| Compound | Space group | Case | Theory | Remark | Result |
|---|---|---|---|---|---|
| Fe21Ga7O40 | P1, No. 1 | - | r2SCAN+U | - | largest atom-resolved magnetic moment 3.96 μB; E(lowest non-FM order) − E(FM) -129 meV per magnetic atom |
| Mn2IrPd5 | P4/mmm | double counting: fixed, bands: r2scan, kelvin: 600 | r2SCAN+DMFT at 600 K with a fixed double counting | - | DMFT magnetic-ion character of the band-edge states (lesser of the two edge values, 0 if there is no gap or a broad band defines it) 0.00 %; DMFT lasting moment m averaged over the Mn sites 3.92 μB |
| TiTaO3F3 | R3, No. 146 | - | DFT (r2SCAN) | - | theoretical electronic band gap 3.32 eV |
| Fe5Al4 | I4/mmm, No. 139 | - | DFT (r2SCAN) | - | net magnetization 1.38 μ_B/atom |
| Cs2MoO3(O2) | P1 | - | DFT (r2SCAN) | - | net magnetization 0.00 μ_B/atom |
| Co3Ag3Sb4 | P1 | - | r2SCAN+rVV10 | - | largest atom-resolved magnetic moment 0.86 μB; saturation magnetization 0.00 T; magnitude of the spin polarization at the Fermi level 0.00 % |
| ScTaCo4Al2 | P4/mmm, No. 123 | - | DFT (r2SCAN) | - | shear modulus 104 GPa; Young's modulus E 257 GPa |
| Sb2SiSe5 | P-1, No. 2 | - | r2SCAN+rVV10 | - | formation energy per atom -0.33 eV atom⁻¹ |
| KMnSb | P4/nmm, No. 129 | - | UppASD on a fit to orders in HSE06 | near the ordering temperature | frequency of the highest-energy spin-wave excitations at room temperature 16.0 THz |
| Ag2ScSbO5 | P3, No. 143 | - | r2SCAN+rVV10 | - | largest atom-resolved magnetic moment 0.07 μB; saturation magnetization 0.00 T; magnitude of the spin polarization at the Fermi level 69 % |
| Mg2SiO4 | P-3m1 | (11-20) surface | DFT (r2SCAN) | - | specific surface energy 1.62 J/m^2 |
| Ge3MoSe6 | P1, No. 1 | - | r2SCAN+rVV10 | - | atomic volume 25.2 Å³ per atom |
| Ag2NiF4 | Pbam, No. 55 | - | hybrid DFT (HSE06) | - | HSE06 Young's modulus 39 GPa; modulus of rigidity from HSE06 14 GPa; K_HSE06 67 GPa; longitudinal acoustic impedance ρv_L 22.6 MRayl |
| Cu3CdMnSbO6 | C2 | start: HSE06 | spin-polarised G0W0 from HSE06 (with r2SCAN+U's spin-orbit coupling added) | - | Eg (HSE06+G0W0+SOC) 2.38 eV; CBM spin splitting (G0W0+SOC, HSE06 starting point) 0.00 eV; offset of the lowest unoccupied d level above the conduction band edge from HSE06-based G₀W₀ including spin-orbit coupling 3.78 eV |
| V7Se8 | P-3m1 | - | r2SCAN+D4 | - | atomic volume 18.8 Å³ per atom |
| Ta3Cu | Pm-3n, No. 223 | - | DFT (r2SCAN) | - | formation energy per atom 0.11 eV atom⁻¹ |
| Sc3C4 | P4/mmm, No. 123 | - | DFT (r2SCAN) | - | formation energy per atom -0.55 eV atom⁻¹ |
| CaCo2P2 | I4/mmm | double counting: fixed, bands: pbesol, kelvin: 600 | PBEsol+DMFT at 600 K with a fixed double counting, paramagnetic | - | DMFT-calculated electronic gap of the paramagnet 0.0 eV; DMFT quasiparticle mass enhancement m*/mb 1.62; Sommerfeld parameter γ per f.u. in dynamical mean-field theory (DMFT) 25.7 mJ/(mol K²); DMFT long-time local moment along one axis in the paramagnetic state, maximum over sites 0.34 μB; largest instantaneous local magnetic moment along one axis from DMFT 1.38 μB |
| Ag2Ta2Se5 | P21/m, No. 11 | - | r2SCAN+rVV10 | - | atomic volume 22.3 Å³ per atom |
| V3NiSb5 | Pmma, No. 51 | - | r2SCAN+rVV10 | - | largest atom-resolved magnetic moment 2.01 μB; saturation magnetization 0.00 T; magnitude of the spin polarization at the Fermi level 0.00 %; E(lowest non-FM order) − E(FM) -188 meV per magnetic atom |
| CaRu2O5 | Immm | - | DFT (r2SCAN) | the magnetic order is undecided | net magnetization 0.00 μ_B/atom |
| Be19B2C9 | P63mc, No. 186 | - | DFT (PBEsol) | - | theoretical electronic band gap 0.00 eV |
| Zr5Sb4 | P63/mcm, No. 193 | - | DFT (PBEsol) | - | atomic volume 21.5 Å³ per atom |
| MnFeXeF8 | P2/m | - | a test of r2SCAN+rVV10's magnetic order (no splitting calculated) | - | average altermagnetic spin splitting (HSE06) 0.000 eV |